hexagonal gallium nitride, Al_Ga-Mn_Ga complex, charge 0, spin 2, about Cs symmetry, nucleus: Ga with 4 N at 1.92 to 1.95 Å, 3.22 Å from the atom with the most spin, mean of 2 alike by HSE06 hybrid DFT (remark: the isotropic part lacks core polarization) -> isotropic hyperfine parameter a(⁶⁹Ga) 14.1 MHz, ⁶⁹Ga anisotropic hyperfine parameter b (A∥ = a + 2b) 0.96 MHz